Calculated properties

| Formula | Symmetry | Case | Theory | Ionization energy [eV] |
|---|---|---|---|---|
| SnGeO4 | P-421m | (001) surface, 12.2 Å film | PBE+D3(BJ) | 6.0 |